Relaxed structures from a DFT study of Ta at the Σ9 (114)[1-10] symmetric tilt grain boundary in bcc W

They can include metastable forms and reference structures, such as a clean host or a free molecule. Learned potentials proposed many of the starting structures, and made any amorphous part.

A bicrystal and its third vector (TaW135), relaxed in r2SCAN:
136
Lattice="8.9633 0 0 0 9.507 0.0033 0 0.009 26.0944" pbc="T T T"
W 3.362 2.417 0.055
W 7.842 2.417 0.055
W 1.121 7.176 0.053
W 5.602 7.176 0.054
W 1.121 4.505 0.331
W 5.602 4.508 0.33
W 3.36 9.259 0.333
W 7.844 9.259 0.333
W 1.121 1.887 1.447
W 5.602 1.887 1.447
W 3.362 6.641 1.446
W 7.843 6.641 1.446
W 3.361 4.043 2.115
W 7.843 4.043 2.115
W 1.121 8.797 2.118
W 5.602 8.797 2.118
W 3.361 1.348 2.863
W 7.843 1.348 2.863
W 1.121 6.101 2.859
W 5.602 6.101 2.86
W 1.121 3.48 3.602
W 5.602 3.481 3.601
W 3.361 8.235 3.602
W 7.843 8.235 3.602
W 1.121 0.82 4.366
W 5.602 0.82 4.366
W 3.362 5.573 4.364
W 7.843 5.573 4.364
W 3.361 2.944 5.093
W 7.843 2.944 5.093
W 1.121 7.697 5.093
W 5.602 7.698 5.094
W 3.361 0.304 5.844
W 7.843 0.304 5.844
W 1.121 5.058 5.84
W 5.602 5.059 5.841
W 1.121 2.418 6.597
W 5.602 2.419 6.596
W 3.361 7.174 6.594
W 7.844 7.174 6.594
W 3.361 4.53 7.343
W 7.843 4.53 7.343
W 1.121 9.285 7.346
W 5.602 9.284 7.344
W 3.361 1.897 8.083
W 7.844 1.897 8.083
W 1.121 6.654 8.078
W 5.602 6.652 8.079
W 1.121 4.016 8.816
W 5.602 4.019 8.818
W 3.362 8.773 8.823
W 7.843 8.773 8.823
W 1.121 1.354 9.602
W 5.602 1.357 9.587
W 3.365 6.108 9.578
W 7.84 6.108 9.578
W 3.365 3.492 10.347
W 7.839 3.492 10.347
W 1.121 8.233 10.344
W 5.602 8.246 10.349
W 3.369 0.785 11.038
W 7.835 0.785 11.038
W 1.121 5.527 11.004
W 5.602 5.535 11.026
W 1.121 2.974 11.749
W 5.602 2.961 11.738
W 3.356 7.696 11.736
W 7.848 7.696 11.736
W 3.363 2.36 13.109
W 7.841 2.36 13.109
W 1.121 7.026 13.096
W 5.602 7.098 13.095
Ta 1.121 0.25 13.177
W 5.602 0.261 13.383
W 3.384 5.016 13.398
W 7.82 5.016 13.399
W 1.121 2.897 14.505
W 5.602 2.889 14.497
W 3.35 7.637 14.492
W 7.854 7.637 14.492
W 3.37 0.733 15.174
W 7.835 0.733 15.174
W 1.121 5.47 15.19
W 5.602 5.484 15.171
W 3.363 3.423 15.919
W 7.841 3.423 15.919
W 1.121 8.18 15.904
W 5.602 8.176 15.904
W 1.121 1.289 16.651
W 5.602 1.29 16.652
W 3.364 6.046 16.655
W 7.841 6.046 16.655
W 1.121 3.952 17.424
W 5.602 3.951 17.418
W 3.362 8.706 17.417
W 7.842 8.706 17.417
W 3.359 1.83 18.15
W 7.845 1.83 18.15
W 1.121 6.585 18.145
W 5.602 6.584 18.145
W 3.361 4.47 18.897
W 7.843 4.47 18.897
W 1.121 9.222 18.893
W 5.602 9.222 18.892
W 1.121 2.353 19.649
W 5.602 2.354 19.648
W 3.361 7.108 19.648
W 7.843 7.108 19.648
W 3.361 0.243 20.397
W 7.843 0.243 20.397
W 1.121 4.997 20.398
W 5.602 4.998 20.396
W 3.362 2.876 21.135
W 7.842 2.876 21.135
W 1.121 7.629 21.133
W 5.602 7.629 21.133
W 1.121 0.754 21.873
W 5.602 0.753 21.872
W 3.362 5.508 21.874
W 7.843 5.508 21.874
W 1.121 3.418 22.64
W 5.602 3.418 22.639
W 3.361 8.171 22.638
W 7.843 8.171 22.638
W 3.362 1.282 23.403
W 7.842 1.282 23.403
W 1.121 6.037 23.401
W 5.602 6.037 23.402
W 3.361 3.994 24.081
W 7.843 3.994 24.081
W 1.121 8.748 24.078
W 5.602 8.746 24.077
W 1.121 1.819 24.791
W 5.602 1.817 24.791
W 3.361 6.573 24.792
W 7.843 6.573 24.792

A bicrystal and its third vector (TaW67), relaxed in r2SCAN:
68
Lattice="6.7224 -4.7535 -0.0025 2.2408 4.7535 0.0033 0.0024 0.0172 26.1017" pbc="T T T"
W 5.603 -2.33 0.054
W 3.361 2.424 0.056
W 3.362 -0.244 0.328
W 7.842 -0.243 0.323
W 1.121 1.889 1.448
W 5.603 1.89 1.448
W 1.121 -0.708 2.115
W 5.603 -0.708 2.116
W 5.603 -3.404 2.86
W 3.362 1.35 2.862
W 3.362 -1.271 3.599
W 7.844 -1.272 3.601
W 1.121 0.82 4.366
W 5.603 0.821 4.366
W 5.604 -1.809 5.091
W 3.362 2.944 5.094
W 3.361 0.304 5.843
W 7.845 0.305 5.845
W 3.362 -2.334 6.592
W 7.845 -2.333 6.595
W 1.121 -0.222 7.344
W 5.605 -0.223 7.341
W 5.604 -2.855 8.078
W 3.363 1.899 8.083
W 3.363 -0.736 8.815
W 7.844 -0.738 8.82
W 1.119 1.352 9.595
W 5.607 1.355 9.58
W 5.6 -1.258 10.344
W 3.365 3.479 10.343
W 3.37 0.778 11.026
W 7.837 0.785 11.035
W 3.36 -1.807 11.732
W 7.849 -1.789 11.746
W 5.607 -2.386 13.105
W 3.367 2.296 13.115
Ta 1.112 0.261 13.166
W 5.629 0.27 13.396
W 3.358 -1.849 14.494
W 7.859 -1.84 14.507
W 3.372 0.74 15.207
W 7.842 0.748 15.181
W 5.609 -1.314 15.916
W 3.367 3.442 15.916
W 1.123 1.307 16.662
W 5.612 1.309 16.66
W 3.368 -0.784 17.424
W 7.848 -0.784 17.428
W 5.609 -2.904 18.154
W 3.365 1.852 18.159
W 1.126 -0.265 18.9
W 5.608 -0.265 18.901
W 1.126 2.374 19.656
W 5.608 2.373 19.656
W 3.366 0.263 20.405
W 7.849 0.263 20.406
W 5.607 -1.857 21.141
W 3.367 2.896 21.144
W 1.126 0.774 21.882
W 5.608 0.774 21.882
W 3.367 -1.315 22.644
W 7.848 -1.315 22.645
W 5.608 -3.451 23.408
W 3.368 1.303 23.409
W 1.125 -0.74 24.086
W 5.607 -0.74 24.087
W 1.126 1.839 24.8
W 5.607 1.84 24.801

A bicrystal and its third vector (TaW33), relaxed in r2SCAN:
34
Lattice="4.4816 0 -0.0001 -2.2408 4.7535 0.0076 -0.0004 0.0417 26.1204" pbc="T T T"
W -1.121 2.426 0.058
W 1.12 4.515 0.339
W 1.12 1.894 1.45
W -1.121 4.048 2.12
W 3.361 1.352 2.865
W 1.12 3.484 3.606
W 1.12 0.823 4.368
W -1.121 2.947 5.095
W 3.361 0.308 5.846
W 1.12 2.423 6.599
W -1.121 4.536 7.347
W 3.361 1.904 8.085
W 1.12 4.018 8.82
W 1.12 1.358 9.593
W -1.121 3.489 10.341
W 3.36 0.788 11.034
W 1.12 2.964 11.747
Ta 1.12 0.284 13.141
W 3.36 2.334 13.132
W 1.119 2.962 14.522
W 3.36 0.787 15.232
W -1.122 3.488 15.931
W 1.119 1.355 16.676
W 1.119 4.016 17.451
W 3.36 1.9 18.181
W -1.122 4.536 18.922
W 1.119 2.422 19.673
W 3.36 0.312 20.423
W -1.122 2.945 21.163
W 1.119 0.822 21.9
W 1.119 3.486 22.667
W 3.36 1.351 23.43
W -1.122 4.062 24.105
W 1.119 1.887 24.819
